DFT results

r²SCAN run on niobium grain-boundary diffusion along the CSL Σ5 (210)[001] symmetric tilt boundary in face-centred cubic rhodium (remark: this method missed its lab check) finished: energy of substitutional Nb relative to the lowest-energy Nb configuration there = 0.00 eV, ΔE(Nb_Rh–V_Rh) vs. the lowest-energy Nb configuration there = 0.92 eV, energy penalty for Nb as an interstitial or interstitialcy relative to its most stable state there = 1.07 eV
RPBE run on bulk diffusion of Nb in Mo (remark: the same calculation in r2SCAN missed its lab check) finished: energy of substitutional Nb relative to the lowest-energy Nb configuration there = 0.00 eV, ΔE(Nb_Mo–V_Mo) vs. the lowest-energy Nb configuration there = 2.75 eV